First-principles data

| formula | case | theory | remark | result |
|---|---|---|---|---|
| otherwise H-covered Si(110) | reaction Ga(CH3)2* + H* → GaCH3* + CH4(g) (elimination from an adsorbed fragment; the group's CH3 leaves with the other site's H, and its Ga atom bonds to that site) at two bonded surface atoms (Si-Ga(CH3)2 and Si-H), 1.25 nm² cell | r2SCAN+rVV10 | - | zero-point vibrational energy correction to the activation barrier -0.07 eV; zero-point vibrational energy correction to the reaction energy with the products separated 0.02 eV |
| β-Si₃N₄(0001) terminated with 6.0 NH₂/nm² and 6.0 NH/nm² | etch step (*N)2SiF2 + HF(g) + NH3(g) → (*N)SiF3 + *NH + NH3(g) (HF breaking the Si-N back bond, with NH3 as the proton's relay; once the site has reacted with 1 HF; the site also has a dative bond to *NH2), simulation cell with a 1.50 nm² cross-section parallel to the surface | r2SCAN+rVV10 | - | zero-point energy correction to the activation barrier, relative to the adsorbed state 0.02 eV; difference in zero-point vibrational energy between the transition state and the separated reactants 0.19 eV; ZPE correction to ΔE_coads of both molecules before reaction 0.16 eV; zero-point energy correction to the reaction energy, from separated reactants to separated products 0.15 eV |
| α-cristobalite SiO2(101) with 4.9 single silanols per nm² | reaction O-H* + SiMe(OMe)3 + H2O → O-SiMe(OMe)2* + MeOH + H2O (first ligand exchange), 1.63 nm² cell | r2SCAN+rVV10 | - | zero-point correction to the barrier height measured from the adsorbed reactants -0.06 eV; vibrational zero-point contribution to the saddle-point energy relative to the reactants at infinite separation 0.08 eV; zero-point correction to the co-adsorption energy of both molecules before reaction 0.14 eV; zero-point energy correction to the reaction energy (separated reactants to separated products) -0.02 eV |
| Br/Ge(100)-(2×1) with Br-Ge-Ge-Br dimers | etch step (*Ge)GeBr3 + HCl(g) → *GeH + GeBr3Cl(g) (HCl breaking the last Ge-Ge back bond; once the site has reacted with 2 Br2), computational cell spanning 1.28 nm² in the surface plane | r2SCAN+rVV10 | includes the strain of a crowded layer; other bonds change too; the saddle covers only a later part of the step | zero-point correction to the activation barrier (from the start of the path) -0.08 eV; transition-state ZPVE relative to that of the separated reactants -0.06 eV |